DFT results

Crystal & System & Method & Remark & Result \\
\hline
CF2 adsorbed on α-cristobalite SiO2(101) with 4.9 single silanols per nm² & coverage 0.61 per nm², intact & RPA+rSE@PBEsol//r²SCAN+rVV10 & not checked against measurements; at best metastable, as a reacted form is lower in r2SCAN+rVV10 & E_ad (negative values indicate attraction to the surface) -0.33 eV \\
Hf(NEtMe)4 adsorbed on amorphous Al2O3 with 7.2 OH per nm² & undissociated, 0.45 molecules/nm² & rev-vdW-DF2//r²SCAN+rVV10 & not checked against measurements; one small patch, and a learned potential made the glass; the surface is metastable, as it has a lower form; at best metastable, as a reacted form is lower in r2SCAN+rVV10 & E_ad (negative values indicate attraction to the surface) -1.59 eV \\
WCl5 on fluorinated monoclinic HfO2(001) with F_br at 7.6 nm⁻² & undissociated, 0.95 molecules/nm² & rev-vdW-DF2//r²SCAN+rVV10 & not checked against measurements; one of several forms of this termination; the surface is metastable, as it has a lower form & E_ad (negative values indicate attraction to the surface) -1.37 eV \\
Mo(110) with adsorbed AlI & - & rev-vdW-DF2 & this method missed its lab check & adsorption energy, with more negative values meaning stronger binding -3.20 eV; formation energy, ΔE_form, using solid Al, HI gas and H2 gas as references -2.71 eV \\
EtI adsorbed on Si(100)-(2×1), with one Cl on each dimer atom & undissociated, 0.85 molecules/nm² & RPBE-D3//r²SCAN+rVV10 & not checked against measurements & E_ad (negative values indicate attraction to the surface) -0.27 eV \\